Relaxed structures from a DFT study of interstitial Na at the Zn core of the 30° Shockley partial in ZnTe (F-43m)

They can include metastable forms and reference structures, such as a clean host or a free molecule. Learned potentials proposed many of the starting structures, and made any amorphous part.

The defect in the perfect supercell (NaTe288Zn288, charge +1), relaxed in r2SCAN:
577
Lattice="22.469 -21.184 0 22.469 21.184 0 0 0 17.2967" pbc="T T T"
Na 34.952 -6.178 -0.001
Te 32.434 -4.398 -0.002
Zn 34.952 -3.346 -0.001
Zn 21.227 -17.653 2.159
Te 21.222 -15.006 2.158
Te 28.71 -15.011 2.158
Zn 16.231 -14.12 2.159
Zn 23.718 -14.126 2.159
Te 16.229 -11.474 2.158
Te 23.715 -11.478 2.159
Te 31.205 -11.483 2.162
Zn 11.237 -10.591 2.158
Zn 18.725 -10.592 2.158
Zn 26.208 -10.599 2.162
Te 33.695 -7.962 2.178
Te 11.237 -7.945 2.158
Te 18.724 -7.946 2.158
Te 26.196 -7.948 2.164
Zn 13.733 -7.063 2.158
Zn 21.217 -7.063 2.159
Zn 28.675 -7.053 2.192
Te 6.245 -4.415 2.158
Te 13.733 -4.416 2.158
Te 21.221 -4.415 2.158
Te 28.703 -4.411 2.16
Te 36.214 -4.399 2.178
Zn 8.742 -3.534 2.158
Zn 16.229 -3.534 2.158
Zn 23.713 -3.53 2.16
Zn 31.187 -3.516 2.19
Zn 38.736 -3.517 2.158
Te 1.253 -0.884 2.158
Te 8.741 -0.885 2.158
Te 16.23 -0.886 2.158
Te 23.717 -0.884 2.158
Te 31.203 -0.877 2.16
Te 38.704 -0.877 2.162
Zn 3.751 -0.002 2.158
Zn 11.237 -0.007 2.158
Zn 18.725 -0.006 2.158
Zn 26.209 0.003 2.16
Zn 33.684 0.031 2.192
Zn 41.208 0.006 2.16
Te 3.747 2.645 2.158
Te 11.237 2.643 2.158
Te 18.727 2.643 2.158
Te 26.214 2.648 2.159
Te 33.702 2.667 2.164
Te 41.197 2.65 2.158
Zn 6.244 3.523 2.158
Zn 13.734 3.519 2.159
Zn 21.222 3.527 2.158
Zn 28.708 3.534 2.16
Zn 36.205 3.54 2.162
Te 13.735 6.171 2.16
Te 21.224 6.175 2.159
Te 28.712 6.179 2.158
Te 36.202 6.183 2.159
Zn 8.738 7.045 2.16
Zn 16.233 7.045 2.159
Zn 23.721 7.059 2.159
Zn 31.207 7.065 2.159
Te 16.237 9.7 2.16
Te 23.722 9.707 2.159
Te 31.209 9.711 2.158
Zn 11.235 10.551 2.159
Zn 18.738 10.582 2.16
Zn 26.219 10.591 2.158
Te 18.736 13.234 2.16
Te 26.22 13.239 2.158
Zn 21.238 14.123 2.158
Zn 28.717 14.122 2.158
Te 21.229 16.77 2.16
Zn 23.729 17.654 2.159
Zn 36.29 -7.125 2.307
Te 22.473 -18.536 4.32
Zn 24.97 -17.656 4.32
Te 17.478 -15.005 4.32
Te 24.967 -15.007 4.32
Zn 19.975 -14.123 4.32
Zn 27.462 -14.129 4.321
Te 12.485 -11.474 4.32
Te 19.972 -11.476 4.32
Te 27.46 -11.479 4.321
Zn 14.981 -10.592 4.32
Zn 22.467 -10.594 4.321
Zn 29.953 -10.602 4.326
Te 14.98 -7.945 4.32
Te 22.462 -7.947 4.322
Te 29.954 -7.949 4.325
Zn 9.99 -7.063 4.32
Zn 17.476 -7.063 4.32
Zn 24.952 -7.061 4.328
Zn 32.436 -7.052 4.348
Te 9.989 -4.415 4.32
Te 17.477 -4.416 4.32
Te 24.963 -4.414 4.322
Te 32.452 -4.41 4.33
Te 39.954 -4.412 4.325
Zn 5 -3.532 4.32
Zn 12.486 -3.534 4.32
Zn 19.971 -3.534 4.32
Zn 27.452 -3.526 4.327
Zn 34.937 -3.515 4.348
Te 4.997 -0.884 4.32
Te 12.485 -0.886 4.32
Te 19.974 -0.886 4.32
Te 27.46 -0.881 4.322
Te 34.955 -0.876 4.325
Te 42.448 -0.881 4.322
Zn 0.01 0.002 4.321
Zn 7.494 -0.005 4.32
Zn 14.981 -0.007 4.32
Zn 22.468 -0.001 4.321
Zn 29.95 0.007 4.327
Zn 37.455 0.01 4.326
Te 7.492 2.644 4.32
Te 14.982 2.643 4.321
Te 22.471 2.646 4.32
Te 29.958 2.651 4.322
Te 37.452 2.651 4.321
Zn 9.988 3.521 4.321
Zn 17.479 3.521 4.32
Zn 24.965 3.531 4.321
Zn 32.45 3.544 4.328
Zn 39.951 3.534 4.321
Te 9.987 6.172 4.322
Te 17.481 6.172 4.321
Te 24.968 6.177 4.32
Te 32.455 6.186 4.322
Zn 12.484 7.044 4.322
Zn 19.978 7.054 4.321
Zn 27.464 7.062 4.321
Zn 34.953 7.065 4.322
Te 12.484 9.7 4.325
Te 19.98 9.704 4.322
Te 27.465 9.709 4.32
Zn 14.99 10.54 4.331
Zn 22.478 10.589 4.321
Zn 29.962 10.593 4.32
Te 22.477 13.238 4.321
Te 29.963 13.24 4.319
Zn 17.529 14.13 4.331
Zn 24.976 14.122 4.32
Te 24.971 16.77 4.321
Zn 19.989 17.658 4.322
Te 15.035 13.201 4.404
Zn 21.226 -17.653 6.482
Te 21.223 -15.006 6.482
Te 28.712 -15.009 6.482
Zn 16.23 -14.121 6.482
Zn 23.719 -14.125 6.482
Te 16.229 -11.476 6.482
Te 23.717 -11.477 6.482
Te 31.207 -11.48 6.484
Zn 11.237 -10.591 6.482
Zn 18.724 -10.593 6.482
Zn 26.21 -10.595 6.484
Te 11.237 -7.945 6.482
Te 18.722 -7.946 6.482
Te 26.211 -7.946 6.483
Te 33.703 -7.949 6.487
Zn 13.733 -7.063 6.482
Zn 21.215 -7.062 6.484
Zn 28.701 -7.06 6.489
Zn 36.189 -7.053 6.516
Te 6.245 -4.414 6.482
Te 13.733 -4.416 6.482
Te 21.22 -4.415 6.482
Te 28.707 -4.414 6.484
Te 36.205 -4.411 6.488
Zn 8.743 -3.533 6.482
Zn 16.229 -3.534 6.482
Zn 23.712 -3.53 6.484
Zn 31.195 -3.522 6.495
Zn 38.705 -3.524 6.487
Te 1.253 -0.883 6.482
Te 8.741 -0.885 6.482
Te 16.229 -0.886 6.482
Te 23.716 -0.883 6.483
Te 31.206 -0.879 6.484
Te 38.702 -0.881 6.484
Zn 3.751 -0.001 6.482
Zn 11.237 -0.006 6.482
Zn 18.725 -0.006 6.481
Zn 26.209 0.003 6.484
Zn 33.7 0.009 6.489
Zn 41.202 0.004 6.483
Te 3.748 2.646 6.482
Te 11.237 2.643 6.482
Te 18.727 2.642 6.481
Te 26.214 2.649 6.483
Te 41.197 2.649 6.482
Te 33.705 2.652 6.483
Zn 6.244 3.526 6.482
Zn 13.733 3.52 6.483
Zn 21.222 3.526 6.482
Zn 28.708 3.534 6.484
Zn 36.202 3.536 6.484
Te 13.734 6.172 6.484
Te 21.225 6.175 6.482
Te 28.711 6.18 6.483
Te 36.202 6.18 6.482
Zn 16.234 7.04 6.487
Zn 8.738 7.052 6.483
Zn 23.721 7.059 6.482
Zn 31.206 7.067 6.484
Te 16.24 9.691 6.494
Te 23.723 9.707 6.482
Te 31.208 9.712 6.483
Zn 11.231 10.582 6.487
Zn 18.737 10.583 6.485
Zn 26.22 10.591 6.482
Te 18.745 13.234 6.494
Te 26.221 13.239 6.481
Zn 21.243 14.123 6.487
Zn 28.717 14.123 6.481
Te 21.228 16.77 6.484
Zn 23.728 17.654 6.483
Te 22.472 -18.537 8.644
Zn 24.97 -17.655 8.644
Te 17.478 -15.005 8.644
Te 24.967 -15.007 8.644
Zn 19.975 -14.123 8.644
Zn 27.462 -14.127 8.644
Te 12.484 -11.475 8.644
Te 19.973 -11.476 8.644
Te 27.462 -11.478 8.644
Zn 14.98 -10.593 8.644
Zn 22.468 -10.594 8.644
Zn 29.954 -10.597 8.644
Te 14.979 -7.946 8.644
Te 22.467 -7.946 8.644
Te 29.956 -7.947 8.645
Zn 9.99 -7.062 8.644
Zn 17.474 -7.063 8.644
Zn 24.96 -7.062 8.644
Zn 32.446 -7.06 8.646
Te 9.989 -4.415 8.644
Te 17.477 -4.416 8.644
Te 24.963 -4.414 8.644
Te 32.456 -4.413 8.646
Te 39.952 -4.413 8.644
Zn 5 -3.531 8.644
Zn 12.486 -3.535 8.644
Zn 19.971 -3.533 8.644
Zn 27.454 -3.527 8.645
Zn 34.947 -3.521 8.646
Te 4.997 -0.884 8.644
Te 12.485 -0.886 8.644
Te 19.973 -0.885 8.644
Te 27.461 -0.882 8.645
Te 34.954 -0.879 8.645
Te 42.447 -0.882 8.644
Zn 0.008 0.001 8.644
Zn 7.494 -0.004 8.644
Zn 14.981 -0.007 8.644
Zn 22.467 -0.001 8.645
Zn 29.953 0.007 8.645
Zn 37.452 0.007 8.644
Te 7.492 2.645 8.644
Te 14.982 2.642 8.644
Te 22.47 2.646 8.645
Te 29.959 2.651 8.645
Te 37.451 2.65 8.644
Zn 9.988 3.523 8.644
Zn 17.48 3.516 8.645
Zn 24.965 3.531 8.645
Zn 32.453 3.536 8.644
Zn 39.949 3.534 8.644
Te 9.988 6.174 8.644
Te 17.484 6.165 8.645
Te 24.968 6.178 8.645
Te 32.456 6.181 8.644
Zn 12.484 7.049 8.645
Zn 19.979 7.053 8.645
Zn 27.463 7.062 8.645
Zn 34.953 7.063 8.644
Te 12.485 9.703 8.645
Te 19.982 9.703 8.646
Te 27.465 9.709 8.645
Zn 14.981 10.579 8.646
Zn 22.48 10.588 8.645
Zn 29.961 10.594 8.644
Te 14.991 13.232 8.647
Te 22.485 13.237 8.645
Te 29.962 13.241 8.644
Zn 17.489 14.125 8.646
Zn 24.981 14.123 8.645
Te 24.972 16.77 8.644
Zn 19.984 17.657 8.644
Zn 21.226 -17.653 10.806
Te 21.223 -15.006 10.806
Te 28.712 -15.009 10.806
Zn 16.23 -14.122 10.806
Zn 23.719 -14.125 10.806
Te 16.229 -11.476 10.806
Te 23.717 -11.477 10.806
Te 31.207 -11.48 10.805
Zn 11.237 -10.591 10.806
Zn 18.724 -10.593 10.806
Zn 26.211 -10.595 10.804
Te 11.236 -7.945 10.806
Te 18.723 -7.946 10.805
Te 26.211 -7.946 10.805
Te 33.704 -7.95 10.804
Zn 13.733 -7.063 10.806
Zn 21.216 -7.062 10.804
Zn 28.701 -7.06 10.801
Zn 36.189 -7.053 10.777
Te 6.245 -4.414 10.806
Te 13.733 -4.416 10.806
Te 21.22 -4.415 10.806
Te 28.707 -4.414 10.806
Te 36.206 -4.411 10.804
Zn 8.743 -3.533 10.806
Zn 16.229 -3.534 10.806
Zn 23.713 -3.53 10.805
Zn 31.195 -3.522 10.797
Zn 38.706 -3.523 10.801
Te 1.253 -0.883 10.806
Te 8.741 -0.885 10.806
Te 16.23 -0.886 10.806
Te 23.716 -0.883 10.806
Te 31.206 -0.879 10.806
Te 38.701 -0.88 10.805
Zn 3.751 -0.001 10.806
Zn 11.237 -0.006 10.806
Zn 18.725 -0.006 10.807
Zn 26.209 0.003 10.805
Zn 33.699 0.009 10.801
Zn 41.202 0.004 10.805
Te 3.748 2.646 10.806
Te 11.237 2.643 10.806
Te 18.727 2.642 10.808
Te 26.214 2.649 10.806
Te 41.197 2.649 10.806
Te 33.704 2.652 10.805
Zn 6.244 3.526 10.806
Zn 13.733 3.52 10.806
Zn 21.223 3.526 10.807
Zn 28.708 3.534 10.805
Zn 36.201 3.535 10.805
Te 13.734 6.172 10.806
Te 21.225 6.175 10.808
Te 28.712 6.18 10.806
Te 36.202 6.18 10.806
Zn 16.234 7.04 10.804
Zn 8.738 7.052 10.805
Zn 23.721 7.059 10.808
Zn 31.206 7.066 10.804
Te 16.24 9.691 10.798
Te 23.723 9.707 10.808
Te 31.208 9.711 10.806
Zn 11.231 10.581 10.801
Zn 18.737 10.583 10.807
Zn 26.22 10.591 10.807
Te 18.746 13.234 10.798
Te 26.221 13.239 10.808
Zn 21.244 14.124 10.804
Zn 28.718 14.123 10.807
Te 21.228 16.77 10.806
Zn 23.728 17.654 10.806
Zn 32.437 -7.051 12.942
Zn 34.936 -3.516 12.943
Te 15.035 13.201 12.89
Te 22.473 -18.536 12.968
Zn 24.97 -17.655 12.968
Te 17.478 -15.005 12.968
Te 24.967 -15.007 12.968
Zn 19.975 -14.123 12.967
Zn 27.462 -14.129 12.967
Te 12.485 -11.474 12.968
Te 19.972 -11.476 12.968
Te 27.461 -11.478 12.967
Zn 14.981 -10.592 12.967
Zn 22.467 -10.594 12.966
Zn 29.953 -10.601 12.963
Te 14.98 -7.945 12.968
Te 22.462 -7.947 12.966
Te 29.954 -7.948 12.964
Zn 9.99 -7.063 12.968
Zn 17.476 -7.063 12.968
Zn 24.952 -7.061 12.96
Te 9.989 -4.415 12.968
Te 17.477 -4.416 12.968
Te 24.963 -4.414 12.967
Te 32.451 -4.41 12.962
Te 39.954 -4.411 12.964
Zn 5 -3.532 12.968
Zn 12.486 -3.534 12.968
Zn 19.972 -3.534 12.968
Zn 27.452 -3.525 12.962
Te 4.997 -0.884 12.968
Te 12.485 -0.886 12.968
Te 19.974 -0.886 12.969
Te 27.459 -0.881 12.968
Te 34.955 -0.877 12.964
Te 42.448 -0.881 12.967
Zn 0.01 0.002 12.967
Zn 7.494 -0.005 12.968
Zn 14.981 -0.007 12.968
Zn 22.468 -0.001 12.968
Zn 29.95 0.007 12.962
Zn 37.455 0.009 12.963
Te 7.492 2.644 12.968
Te 14.982 2.643 12.968
Te 22.471 2.646 12.969
Te 29.958 2.651 12.968
Te 37.451 2.651 12.967
Zn 9.988 3.521 12.968
Zn 17.479 3.521 12.969
Zn 24.965 3.53 12.969
Zn 32.45 3.544 12.96
Zn 39.951 3.534 12.967
Te 9.987 6.172 12.967
Te 17.481 6.171 12.969
Te 24.968 6.177 12.97
Te 32.455 6.186 12.966
Zn 12.484 7.044 12.967
Zn 19.978 7.054 12.97
Zn 27.464 7.062 12.969
Zn 34.953 7.065 12.967
Te 12.484 9.7 12.964
Te 19.979 9.705 12.97
Te 27.466 9.708 12.969
Zn 14.989 10.54 12.96
Zn 22.478 10.589 12.969
Zn 29.962 10.593 12.969
Te 22.478 13.238 12.969
Te 29.963 13.239 12.969
Zn 17.528 14.131 12.96
Zn 24.976 14.122 12.969
Te 24.971 16.77 12.968
Zn 19.989 17.658 12.967
Zn 36.286 -7.121 14.984
Zn 21.227 -17.653 15.13
Te 21.222 -15.006 15.13
Te 28.711 -15.01 15.13
Zn 16.231 -14.12 15.129
Zn 23.718 -14.126 15.129
Te 16.229 -11.474 15.13
Te 23.715 -11.478 15.129
Te 31.204 -11.483 15.127
Zn 11.237 -10.591 15.13
Zn 18.725 -10.592 15.13
Zn 26.208 -10.599 15.126
Te 33.694 -7.961 15.114
Te 11.237 -7.945 15.13
Te 18.724 -7.945 15.13
Te 26.195 -7.948 15.125
Zn 13.733 -7.063 15.13
Zn 21.218 -7.062 15.13
Zn 28.675 -7.053 15.098
Te 6.245 -4.415 15.13
Te 13.733 -4.416 15.13
Te 21.221 -4.415 15.13
Te 28.703 -4.411 15.13
Te 36.213 -4.398 15.114
Zn 8.742 -3.534 15.13
Zn 16.229 -3.534 15.13
Zn 23.713 -3.53 15.129
Zn 31.187 -3.516 15.104
Zn 38.736 -3.517 15.131
Te 1.253 -0.883 15.13
Te 8.741 -0.885 15.13
Te 16.23 -0.886 15.13
Te 23.717 -0.884 15.131
Te 31.202 -0.877 15.13
Te 38.704 -0.877 15.127
Zn 3.751 -0.002 15.13
Zn 11.237 -0.007 15.13
Zn 18.725 -0.006 15.131
Zn 26.209 0.003 15.13
Zn 33.684 0.031 15.098
Zn 41.208 0.006 15.129
Te 3.747 2.646 15.13
Te 11.237 2.643 15.13
Te 18.727 2.643 15.131
Te 26.214 2.648 15.131
Te 41.197 2.65 15.13
Te 33.702 2.667 15.125
Zn 6.244 3.523 15.13
Zn 13.734 3.518 15.13
Zn 21.222 3.526 15.131
Zn 28.708 3.534 15.13
Zn 36.205 3.54 15.126
Te 13.735 6.171 15.13
Te 21.224 6.175 15.131
Te 28.712 6.179 15.131
Te 36.202 6.183 15.13
Zn 8.738 7.045 15.129
Zn 16.233 7.044 15.132
Zn 23.721 7.059 15.131
Zn 31.207 7.065 15.13
Te 16.236 9.699 15.131
Te 23.722 9.707 15.131
Te 31.209 9.71 15.131
Zn 11.235 10.551 15.131
Zn 18.736 10.583 15.131
Zn 26.22 10.591 15.131
Te 18.737 13.235 15.131
Te 26.22 13.239 15.131
Zn 21.239 14.123 15.131
Zn 28.717 14.122 15.13
Te 21.229 16.77 15.13
Zn 23.729 17.654 15.13
Te 22.471 -18.538 17.292
Zn 24.969 -17.659 17.292
Te 17.481 -14.999 17.292
Te 24.962 -15.012 17.292
Zn 19.978 -14.12 17.292
Zn 27.457 -14.139 17.292
Te 12.485 -11.474 17.292
Te 19.974 -11.474 17.292
Te 27.448 -11.489 17.292
Zn 14.981 -10.592 17.292
Zn 22.468 -10.593 17.292
Zn 29.945 -10.642 17.293
Te 29.859 -7.981 17.293
Te 14.981 -7.945 17.292
Te 22.466 -7.946 17.292
Zn 9.99 -7.063 17.292
Zn 17.476 -7.063 17.292
Zn 24.956 -7.06 17.293
Zn 32.282 -7.122 17.295
Te 9.989 -4.415 17.292
Te 17.477 -4.416 17.292
Te 24.963 -4.414 17.293
Te 39.96 -4.411 17.293
Zn 5 -3.532 17.292
Zn 12.486 -3.535 17.292
Zn 19.972 -3.533 17.293
Zn 27.451 -3.525 17.293
Te 4.997 -0.884 17.292
Te 12.485 -0.886 17.292
Te 19.974 -0.886 17.293
Te 27.46 -0.881 17.293
Te 42.448 -0.881 17.293
Te 34.954 -0.776 17.293
Zn 0.01 0.001 17.292
Zn 7.494 -0.005 17.292
Zn 14.981 -0.007 17.292
Zn 22.468 -0.001 17.293
Zn 29.949 0.009 17.293
Zn 37.49 0.03 17.293
Te 7.491 2.644 17.292
Te 14.982 2.643 17.293
Te 22.471 2.646 17.293
Te 29.958 2.651 17.293
Te 37.458 2.667 17.293
Zn 9.988 3.519 17.293
Zn 17.479 3.52 17.293
Zn 24.965 3.531 17.293
Zn 32.451 3.54 17.293
Zn 39.959 3.542 17.292
Te 9.986 6.171 17.293
Te 17.481 6.171 17.294
Te 24.968 6.178 17.293
Te 32.456 6.183 17.293
Zn 12.485 7.035 17.293
Zn 19.978 7.054 17.293
Zn 27.464 7.062 17.293
Zn 34.954 7.065 17.292
Te 12.486 9.694 17.293
Te 19.979 9.705 17.293
Te 27.465 9.708 17.293
Zn 14.983 10.553 17.294
Zn 22.478 10.589 17.293
Zn 29.962 10.593 17.293
Te 15.003 13.223 17.293
Te 22.478 13.238 17.293
Te 29.962 13.239 17.292
Zn 17.515 14.132 17.294
Zn 24.976 14.122 17.293
Te 24.971 16.77 17.293
Zn 19.997 17.66 17.293
